First-principles data

DFT (PBEsol) predicts that In3 Na3 S5 Se1 (space group P31m) (at 1 GPa) has a lowest optical-branch frequency at the BZ center (negative for an imaginary mode) of 82.06 cm^-1.

N12 predicts that Si6 Ti1 V1 Zr1 (space group Cm) has a volume per atom of 14.2 A^3/atom.

MACE-MPA-0 (machine-learned potential) predicts that N4 Si1 Sn1 Zn2 (space group I4̄) has a volume per atom of 12.2 A^3/atom.

TPSS predicts that Sc2 Si1 Te1 (space group R3̄m) (remark: doubtful: it includes the strain energy of another functional's geometry) has an E_f of -1.00 eV atom⁻¹.